compound; symmetry; case; theory; remark; result
the reaction SiH4* + Cl* → SiH3* + HCl* on Si-terminated tetragonal MoSi2(112) precovered with 8.1 Cl per nm²; -; 1.24 nm² cell; r2SCAN+rVV10//rev-vdW-DF2; "the same calculation in rev-vdW-DF2 missed its lab check on clean surfaces' barriers; the surface itself rearranges; the layer has a lower arrangement that the search missed; the barrier may be too high, as the path starts above the reactants' lowest state; the layer rearranges into a higher form than its reference, and a lower one may exist; may include a further rebuilding of the surface"; activation barrier from reactants adsorbed at infinite separation 2.12 eV
MgCp2 adsorbed on fluorinated bixbyite Y2O3(111), with 3.1 bridging F per nm²; -; non-dissociative adsorption, θ = 0.52 nm⁻²; HSE06-D3//r2SCAN+rVV10; "not checked against measurements; partly dissociated, with a bond stretched by over 18%"; adsorption energy (negative if bound) -2.26 eV
molybdenum phosphide; P-6m2; free-standing 0.65 nm thick (11-20) film, 4 atomic planes, ordered array of 5.6 F adatoms per nm² on the upper surface, at 300 K, current flow in the [1-100] direction; PBEsol + non-self-consistent spin-orbit coupling on rescaled r2SCAN geometries; not checked against measurements; "width-normalised Sharvin conductance G_Sh/W 1.42 G₀/nm; ballistic conductance per unit cross-sectional area 0.171 ×10¹⁵ S/m²; ballistic conductance per area normalized to the bulk value 0.276; conductivity normalised by its bulk value at the same constant τ 0.0642; G_bal/G_bal,clean along the same crystal direction 0.449"
MFM capacitor at V = 0 (film: Pca21 HfO2 (001), both electrodes: Mo (110)); -; 8 cation planes thick, bcc Mo strained to fit the film, abrupt single-domain model, polarization counted from cubic fluorite, with 1/2 N added for each outermost cation at its top interface; LDA on r2SCAN+rVV10 geometries; not checked against measurements; "up-minus-down polarization difference in n-type SBH, averaged over both electrodes -0.26 eV; energy asymmetry between the polar states, E(P_up) − E(P_down) -0.12 J/m²"
bare AlAs(110); -; "gain peak (mostly the umbrella of CH3 bonded to C; the lower in wavenumber of 2 such) in the infrared difference spectrum (after less before, reacting groups only, field normal to the surface, 20 cm-1 line width) of the step AsH2C(CH3)3(g) → AsHC(CH3)3* + H* (at two bonded surface atoms (bare Al and bare As)), simulation cell of 1.4 nm²"; r2SCAN+rVV10; "not checked against measurements; the product may have lower forms"; infrared intensity per cell of a single line as high as the gain peak 2.6 km/mol
reaction Ru(CH2CHCHCH2)(PhEt)* → Ru(CH2CHCHCH2)* + PhEt* on Ru(0001) precovered with 0.6 PhEt per nm²; -; 1.59 nm² cell, PhEt: ethylbenzene; harmonic transition-state theory on r2SCAN+rVV10//rev-vdW-DF2; "the same calculation in rev-vdW-DF2 missed its lab check on clean surfaces' barriers; a bond is so stretched that an adsorbate may be little more than its pieces; may be too fast, as any rise to the separated fragments isn't counted"; "decadic logarithm of the forward rate coefficient in s⁻¹ at 200 °C 13.0; decadic logarithm of the forward rate coefficient in s⁻¹ at 300 °C 13.1; decadic logarithm of the forward rate coefficient in s⁻¹ at 400 °C 13.1"
4H-silicon carbide; -; pair made of substitutional gallium on the silicon site and substitutional vanadium on the silicon site, 4H polytype, charge -1, spin 1/2, on the hexagonal site of Si and the quasi-cubic site of Si, about Cs symmetry, nucleus: C with 3 Si at 1.86 to 1.88 Å and 1 V at 1.98 Å, 1.98 Å from the atom with the most spin; HSE06; -; "principal ¹³C hyperfine coupling constant of smallest magnitude -17.0 MHz; middle principal component of the carbon-13 HFC tensor (ordered by magnitude) -18.5 MHz; ¹³C hyperfine principal value A_zz (largest in magnitude) -20.4 MHz; core contribution to A_iso(¹³C) 3.22 MHz"
Cl/α-cristobalite SiO2(101) at a coverage of 4.9 nm⁻²; -; etch step (*O)3SiCl + HF(g) → (*O)2SiClF + *OH (HF breaking the Si-O back bond), in-plane cell area of 1.63 nm²; transition-state theory on HSE06-D3(BJ)//r2SCAN+rVV10 with a ωB97M-V cluster correction; r2SCAN+rVV10 missed its lab check on barriers; "log10 of the reaction rate per free site in s⁻¹ from the gas phase at 1 Torr and 25 °C -16.1; log10 of the reaction rate per free site in s⁻¹ from the gas phase at 1 Torr and 250 °C -8.2; log10 of the reaction rate per free site in s⁻¹ from the gas phase at 1 Torr and 600 °C -3.9; common logarithm of the rate coefficient in s⁻¹ for crossing the barrier from the adsorbed state at 25 °C -9.5; common logarithm of the rate coefficient in s⁻¹ for crossing the barrier from the adsorbed state at 250 °C -0.4"
an extra Ar atom in amorphous Ta2N; -; in one cell, at the highest saddle of the easiest endless path, with nearby atoms Ta 2.38, Ta 2.41, Ta 2.42, N 2.52, Ta 2.56, N 2.58, N 2.73 Å away, without zero-point energy; RPBE on rescaled r2SCAN geometries; "not checked against measurements; the glass itself settled at a site, which makes this unsure; the chain of hops may not join up in DFT; for H in metallic glasses such barriers are mostly above the measured ones; a learned potential made the glass"; diffusion activation energy E_D 5.60 eV
Al(C2H5)2(EtCp) adsorbed on Al-terminated Ni2Al3(10-11); -; -; rev-vdW-DF2; an adsorbate's ring lies on the surface, and has nearly left its metal; "ΔE_ZPE upon adsorption -0.06 eV; net QTAIM charge on the adsorbate -1.82 e; adsorption-induced work function change at a coverage of one adsorbate per 1.93 nm² -0.14 eV; harmonic ν_max of the adsorbate 3071 1/cm"
gaseous IrH(PF3); -; name: hydrido(trifluorophosphine)iridium; binary-encounter-Bethe (BEB) theory on G0W0 levels//ωB97X-D3(BJ); not checked against measurements; "σ_ion (total, electron impact, 8 eV) 0.0250 Å²; σ_ion (total, electron impact, 10 eV) 0.676 Å²; σ_ion (total, electron impact, 12 eV) 1.70 Å²; σ_ion (total, electron impact, 15 eV) 3.23 Å²; σ_ion (total, electron impact, 20 eV) 5.82 Å²; σ_ion (total, electron impact, 30 eV) 9.80 Å²"
Ga_Al near the Al2O3/cation-terminated In0.5Ga0.5As(001) interface; -; 2.0 Å into the amorphous Al2O3 from interface 2, the lower cation-terminated (001) face of In0.5Ga0.5As against Al2O3, at a site bonded to 4 O, Fermi level at the VBM of In0.5Ga0.5As, against α-Ga and fcc Al; HISS; "one site in one model; includes a wider rearrangement of the stack; a hybrid's energy for a metal is a doubtful reference; not checked against measurements"; ΔH_f (q = 0) 2.51 eV